Computed values

We ran HISS on the (10-11) face of SrPtO3 (space group R-3, #148) (9.2 Å film) and found that its calculated minimum direct band gap is 1.967 eV.